Simulation summary

Formula	Symmetry	Case	Method	Remark	Result
Pd3CdMgSi	R3m, #160	-	optB88-vdW	-	electronic density of states near the Fermi level (within about 0.4 eV) 0.279 states/eV per atom
Cu3Ir2	C2/m, #12	-	OFR2	-	electronic density of states near the Fermi level (within about 0.4 eV) 0.654 states/eV per atom
PtIrSr2CN	F222, #22	-	PBEsol	-	electronic density of states near the Fermi level (within about 0.4 eV) 0.322 states/eV per atom; Voigt–Reuss–Hill shear modulus 49.35 GPa; isotropic Young's modulus in the Voigt–Reuss–Hill (VRH) scheme 128.4 GPa; highest Gamma-point phonon wavenumber of the calculated cell 983.5 cm⁻¹; Poisson's ratio from the Hill-averaged bulk and shear moduli 0.301; polycrystalline longitudinal elastic wave velocity v_l 4.466 km s⁻¹
PdTe2Se3	Pm, #6	-	r2SCAN	-	electronic density of states near the Fermi level (within about 0.4 eV) 0.349 states/eV per atom; highest Gamma-point phonon wavenumber of the calculated cell 206.7 cm⁻¹
TiKF2Br2	P4/mmm, #123	-	BLYP	-	electronic density of states near the Fermi level (within about 0.4 eV) 0.429 states/eV per atom; spin polarization around the Fermi energy 96.14 %; maximum local spin moment 0.907 Bohr magnetons
BiSn6Au3Sb2	C2/m, #12	-	r2SCAN+SOC	-	electronic density of states near the Fermi level (within about 0.4 eV) 0.435 states/eV per atom
Th2SiGeSe2	Immm, #71	-	TPSS	-	electronic density of states near the Fermi level (within about 0.4 eV) 0.218 states/eV per atom
InAl2Ti6N3	C2/m, #12	-	PBEsol	-	electronic density of states near the Fermi level (within about 0.4 eV) 0.507 states/eV per atom; Voigt–Reuss–Hill shear modulus 100.7 GPa; isotropic Young's modulus in the Voigt–Reuss–Hill (VRH) scheme 249.1 GPa; highest Gamma-point phonon wavenumber of the calculated cell 625.5 cm⁻¹; E_mix (ref. Ti2InN and Ti2AlN, both R-3m) 2.929 meV per atom; Poisson's ratio from the Hill-averaged bulk and shear moduli 0.237
Pt2TaSe2S3Te	Cm, #8	-	HSE06+D3(BJ)	-	electronic density of states near the Fermi level (within about 0.4 eV) 0.193 states/eV per atom; E_mix (ref. TaPt2Se5Te and TaPt2S5Te, both Cm) -32.59 meV per atom
YZrZnCd	I4/mmm	-	vdW-DF	-	electronic density of states near the Fermi level (within about 0.4 eV) 0.901 states/eV per atom; E_mix (ref. YZrZn2 and YZrCd2, both P4/mmm) 25.87 meV per atom
CoMoCr2	Fm-3m, #225	-	PBEsol+SOC	doubtful	electronic density of states near the Fermi level (within about 0.4 eV) 1.116 states/eV per atom; maximum local spin moment 1.104 Bohr magnetons; max. abs. orbital moment on a single atom 0.055 Bohr magnetons
Ag2Ca	C2/m, #12	-	HSE06	-	electronic density of states near the Fermi level (within about 0.4 eV) 0.339 states/eV per atom
Zn2Au8ScHf	P-1, #2	-	optB88-vdW	-	electronic density of states near the Fermi level (within about 0.4 eV) 0.347 states/eV per atom
GaZnZr2Sc4C2	I4/mmm, #139	-	HSE06	-	electronic density of states near the Fermi level (within about 0.4 eV) 0.265 states/eV per atom; Voigt–Reuss–Hill shear modulus 100.0 GPa; isotropic Young's modulus in the Voigt–Reuss–Hill (VRH) scheme 234.4 GPa; highest Gamma-point phonon wavenumber of the calculated cell 582.0 cm⁻¹; Poisson's ratio from the Hill-averaged bulk and shear moduli 0.172; polycrystalline longitudinal elastic wave velocity v_l 7.226 km s⁻¹
GeSi9C2	Pmm2, #25	+2.4% uniaxial strain along [100]	revTPSS	-	electronic density of states near the Fermi level (within about 0.4 eV) 0.058 states/eV per atom
In3Sc2Mg	P2/m, #10	-	r2SCAN	-	electronic density of states near the Fermi level (within about 0.4 eV) 0.583 states/eV per atom
LaAgInGa2	C2	-	PBEsol	-	electronic density of states near the Fermi level (within about 0.4 eV) 0.317 states/eV per atom; highest Gamma-point phonon wavenumber of the calculated cell 231.7 cm⁻¹
VWMo2Si8	P4/mmm	-	PBEsol	-	electronic density of states near the Fermi level (within about 0.4 eV) 0.236 states/eV per atom; Voigt–Reuss–Hill shear modulus 180.2 GPa; isotropic Young's modulus in the Voigt–Reuss–Hill (VRH) scheme 421.9 GPa; C11 373.1 GPa; C12 145.5 GPa; C13 96.32 GPa
InTi2Hf2	Immm, #71	-	PBEsol	-	electronic density of states near the Fermi level (within about 0.4 eV) 1.096 states/eV per atom; highest Gamma-point phonon wavenumber of the calculated cell 251.4 cm⁻¹; E_mix (ref. Ti4In and Hf4In, both Immm) -1.075 meV per atom
MgCuPtZn3	Amm2	-	HSEsol	-	electronic density of states near the Fermi level (within about 0.4 eV) 0.305 states/eV per atom; E_mix (ref. MgPt2Zn3 and MgCu2Zn3, both P6/mmm) -27.53 meV per atom
GeSn2	P3m1, #156	+1.5% uniaxial strain along [0001]	r2SCAN	-	electronic density of states near the Fermi level (within about 0.4 eV) 0.119 states/eV per atom; E_strain 1.801 meV per atom; σ_uniaxial (tensile > 0) 1.287 GPa
TaRu3	Pm-3m	-	HSE06	-	electronic density of states near the Fermi level (within about 0.4 eV) 0.860 states/eV per atom; highest Gamma-point phonon wavenumber of the calculated cell 205.0 cm⁻¹
LiCa2La3Co3Cu3	C2	-	vdW-DF3-opt2	-	electronic density of states near the Fermi level (within about 0.4 eV) 0.698 states/eV per atom; E_mix (ref. CaLaCoCu and LiLaCoCu, both Amm2) 10.72 meV per atom
Pt2W5Mo	C2/m, #12	-	r2SCAN	-	electronic density of states near the Fermi level (within about 0.4 eV) 0.712 states/eV per atom; highest Gamma-point phonon wavenumber of the calculated cell 241.2 cm⁻¹; E_mix (ref. Mo3Pt and W3Pt, both P2/m) 5.206 meV per atom
Pb2Mo	I4/mcm, #140	-	mBEEF	-	electronic density of states near the Fermi level (within about 0.4 eV) 0.538 states/eV per atom
Ni9WCr2	P-3m1, #164	-	PBEsol	-	electronic density of states near the Fermi level (within about 0.4 eV) 0.967 states/eV per atom; spin polarization around the Fermi energy 58.64 %; Voigt–Reuss–Hill shear modulus 111.0 GPa; isotropic Young's modulus in the Voigt–Reuss–Hill (VRH) scheme 287.6 GPa; highest Gamma-point phonon wavenumber of the calculated cell 291.3 cm⁻¹; maximum local spin moment 2.477 Bohr magnetons
TiSe (titanium monoselenide)	Pnma, #62	-	HSE06	-	electronic density of states near the Fermi level (within about 0.4 eV) 0.385 states/eV per atom
Nb2TaSi3C6	P3m1, #156	on the lattice of TaTi2Si3C6	rMS-RPBEl	-	electronic density of states near the Fermi level (within about 0.4 eV) 0.287 states/eV per atom
Zr4CoNi	I422	-	HLE17	-	electronic density of states near the Fermi level (within about 0.4 eV) 1.242 states/eV per atom
La6As2Se3S	C2, #5	on the lattice of La6P2Se3S	r2SCAN-L	-	electronic density of states near the Fermi level (within about 0.4 eV) 0.490 states/eV per atom
Cu3Pt2Co	Cmcm, #63	-	HSE06	-	electronic density of states near the Fermi level (within about 0.4 eV) 0.335 states/eV per atom; spin polarization around the Fermi energy -5.74 %; maximum local spin moment 2.400 Bohr magnetons
Ga5InBa4Si2	Imm2, #44	-	HSE06	-	electronic density of states near the Fermi level (within about 0.4 eV) 0.391 states/eV per atom